DFT results

Q: What does rev-vdW-DF2//r²SCAN+rVV10 give for the reaction Si-H* + Ru(cymene)(chd) → Si-Ru(chd)(cymene·H)* (Ru(cymene)(chd) = (1,3-cyclohexadiene)(p-cymene)ruthenium) on H-capped silicon (100)-(2×1) surface, one H on each atom of the dimers (1.18 nm² cell) (remark: r2SCAN+rVV10 missed its lab check on barriers; a higher saddle may lie on the way; a lower path may exist; crowded by its periodic images)?
A: The transition-state energy relative to the adsorbed state is 1.09 eV.

Q: What does HSE06-D3(BJ)//r²SCAN+rVV10 with a ωB97M-V cluster correction give for the etch step (*O)3Si(OCH3) + HF(g) → (*O)3SiF + CH3OH(g) (HF replacing OCH3) on α-cristobalite SiO2(101) with 4.9 single silanols per nm² (1.63 nm² cell) (remark: r2SCAN+rVV10 missed its lab check on barriers)?
A: The ΔE‡ relative to the adsorbed reactants is 1.17 eV, the barrier height relative to the separated reactants is 0.48 eV and the reverse activation energy relative to the adsorbed products is 1.35 eV.